{"formula": "rhombohedral Ga₇Te₁₀", "sg": "R32, rhombohedral", "case": "Fe_{Te} center (site 1 of 5), 1 in 20", "xc": "DFT-PBEsol", "net spin moment of the cell [μB]": 2, "largest spin moment on one atom [μB]": 2.035}
{"formula": "åkermanite-type Sr₂CuSi₂O₇", "case": "La_{Sr} center, 1 in 8", "xc": "vdW-DF-C09", "net spin moment of the cell [μB]": 3, "largest spin moment on one atom [μB]": 0.510}
{"formula": "orthorhombic lanthanum tantalate", "case": "C_{O} center (site 3 of 4), 1 in 16", "xc": "DFT-PBEsol", "net spin moment of the cell [μB]": 2}
{"formula": "tetragonal copper cadmium germanium selenide", "case": "Ru_{Cu} center, 6.25% Ru", "xc": "DFT-PBEsol", "remark": "doubtful: the moment doesn't fit the electron count, so bands are partly filled on this k-mesh", "net spin moment of the cell [μB]": 2.273, "largest spin moment on one atom [μB]": 1.138}